Simulation summary

1. low-density non-crystalline InGaZnO4 (mass density 5.24 g/cm³), O atom (bonded to 2 In, 1 Ga and 1 Zn; 2.63 Å from the defect) at an O vacancy holding one H (charge +1; as H on metal; the missing O was bonded to 2 In and 2 Zn; nearest metals In at 2.0 Å, Zn at 2.2 Å, In at 2.2 Å, Zn at 2.3 Å and Ga at 3.4 Å): HSE06 on r2SCAN geometries (remark: such values missed their lab check; a learned potential made the glass) quadrupole coupling C_Q of ¹⁷O 2.39 MHz